## gas-phase reaction Sb(NMe2)3 + H2O → Sb(NMe2)2(OH) + HNMe2
PBE0-D3(BJ) results
remark: not checked against measurements
ΔH_298K for the reaction: -24.2 kJ/mol
ΔS_rxn at 298 K and 1 bar: 31 J/(mol K)

## gas-phase reaction CH3CH2I → C2H4 + HI
r2SCAN-D4//PBE0-D3(BJ) results
remark: not checked against measurements
ΔH_298K of reaction: 96.8 kJ/mol

## the gas-phase abstraction Al(CH3)2Cl + CH3 → Al(CH2)(CH3)Cl + CH4
ωB97M-V//ωB97X-D3(BJ) results
298 K reaction enthalpy: -24.9 kJ/mol
Gibbs free energy of the products relative to the reactants at 100 °C and 1 bar: -21.5 kJ/mol
Gibbs free energy of the products relative to the reactants at 200 °C and 1 bar: -20.9 kJ/mol
Gibbs free energy of the products relative to the reactants at 300 °C and 1 bar: -20.2 kJ/mol
Gibbs free energy of the products relative to the reactants at 400 °C and 1 bar: -19.5 kJ/mol

## gas-phase reaction WO2Cl2 + SiH4 → WO2HCl + SiH3Cl
PBE0-D3(BJ) results
remark: not checked against measurements
ΔH_298K for the reaction: 43.8 kJ/mol
ΔS_rxn at 298 K and 1 bar: 23 J/(mol K)

## gas-phase reaction CH2CHCHCCH2 → CH2CCHCCH + H2
rev-vdW-DF2//PBE0-D3(BJ) results
remark: not checked against measurements
ΔH_298K of reaction: 181.2 kJ/mol

## the gas-phase reaction Ga(OEt)3 → Ga(OH)(OEt)2 + C2H4
r2SCAN-D4//PBE0-D3(BJ) results
remark: not checked against measurements
ΔH_298K for the reaction: 59.6 kJ/mol

## gas-phase abstraction Al(CH3CH(CH3)O)(CH3)2 + CH3 → Al(CH3C(CH3)O)(CH3)2 + CH4
ωB97M-V//ωB97X-D3(BJ) results
298 K reaction enthalpy: -53.1 kJ/mol
Gibbs free energy of the products relative to the reactants at 100 °C and 1 bar: -52.0 kJ/mol
Gibbs free energy of the products relative to the reactants at 200 °C and 1 bar: -51.6 kJ/mol
Gibbs free energy of the products relative to the reactants at 300 °C and 1 bar: -51.1 kJ/mol
Gibbs free energy of the products relative to the reactants at 400 °C and 1 bar: -50.6 kJ/mol

## gas-phase reaction SiH3Cl + H2O → SiH3(OH) + HCl
r2SCAN-D4//PBE0-D3(BJ) results
ΔH_298K for the reaction: 5.8 kJ/mol

## the gas-phase ligand exchange IrCl3 + Zn(C2H5)2 → Ir(C2H5)Cl2 + Zn(C2H5)Cl
PBE0-D3(BJ)//ωB97X-D3(BJ) results
remark: not checked against measurements; a species has a lower, rearranged form; strong spin-orbit coupling is left out
298 K reaction enthalpy: -175.3 kJ/mol

## exchange reaction NbF5(g) + Si2H6(g) → NbHF4(g) + SiH3SiH2F(g)
r2SCAN-D4//ωB97X-D3(BJ) results
remark: not checked against measurements
298 K reaction enthalpy: 56.8 kJ/mol

## the gas-phase reaction Al(N(CH3)2)(C2H5)2 → AlH(N(CH3)2)(C2H5) + C2H4
ωB97M-V//PBE0-D3(BJ) results
remark: this method missed its lab check
ΔH_298K of reaction: 117.4 kJ/mol

## gas-phase reaction IrCl(CO)3 → IrCl(CO)2 + CO
r2SCAN+rVV10//PBE0-D3(BJ) results
remark: not checked against measurements
ΔH_298K of reaction: 149.9 kJ/mol

## gas-phase reaction SiI3CH2CHCH2 → CH2CHCH2 + SiI3
CCSD(T)//PBE0-D3(BJ) results
remark: not checked against measurements; the program warned about an electronic state
ΔH_298K of reaction: 293.9 kJ/mol

## the gas-phase reaction Al(CH3)BrCl → Al(CH3)Br + Cl
RPBE//PBE0-D3(BJ) results
remark: not checked against measurements
ΔH_298K of reaction: 452.4 kJ/mol

## the gas-phase protolysis ScCl3 + (CH3)3CNH2 → Sc((CH3)3CNH)Cl2 + HCl
PW6B95-D3(BJ)//ωB97X-D3(BJ) results
remark: the same calculation in ωB97M-V missed its lab check on transition metals' reaction enthalpies
298 K reaction enthalpy: 85.2 kJ/mol

## gas-phase reaction HfCp(NMe2)3 + NH3 → HfCp(NH2)(NMe2)2 + HNMe2
r2SCAN-D4//PBE0-D3(BJ) results
remark: not checked against measurements
ΔH_298K for the reaction: 0.0 kJ/mol